When methylsilane adsorbed on dried amorphous SiO2, with strained, exposed Si and 1.4 free OH per nm² (1.45 nm² cell, gas at 10 Pa) is calculated with transition-state theory on ωB97M-V//r2SCAN+rVV10 (remark: not checked against measurements; one patch of a glass that a learned potential made; the slab has a lower form), the base-10 logarithm of the equilibrium fractional coverage of the intact adsorbate at 250 °C, without reactions is -7.2.

When interstitial aluminum in 2H-aluminium nitride (ground-state configuration in each charge state) is calculated with DD-r2SCAN (remark: not checked against measurements), the relaxation volume in charge state 0 is 19.1 Å³, the slope of the defect formation energy versus biaxial strain in the (001) plane (tensile positive) for charge state 0 is -69 meV/%, the rate of change of the formation energy with uniaxial-stress tensile strain along [100], q = 0, lowest value over orientations is -62 meV/% and the strain sensitivity of the defect formation energy under [100] uniaxial tensile stress, signed maximum over orientations (q = 0) is -6 meV/%.

When interstitial oxygen in amorphous InGaZnO4 quenched at 270 K/ps (at a site where it rests at charge 0 as a peroxide ion, with O bonded to In at 2.16 Å, In at 2.19 Å, Zn at 2.37 Å, and O bonded to Zn at 1.96 Å, Zn at 2.06 Å) is calculated with DFT (r2SCAN) (remark: a learned potential made the glass; not checked against measurements, and a related check on crystals missed; the RPA puts such levels lower in energy; one site in one model), the (0/2-) thermodynamic transition level below the conduction band edge is 0.76 eV.

When a Ga atom (bonded to 4 O; 1.79 Å from the defect) at an O vacancy (charge +2; the missing O was bonded to 1 Ga and 2 Zn; nearest metals Ga at 1.8 Å, Zn at 2.1 Å, Zn at 2.2 Å, Ga at 3.2 Å and Zn at 3.5 Å) in a-GaZnO (Ga:Zn = 1:1) is calculated with HSE06 on r2SCAN geometries (remark: such values missed their lab check; a learned potential made the glass; the sign means little, as η is near 1), the ⁷¹Ga C_Q is 29.9 MHz.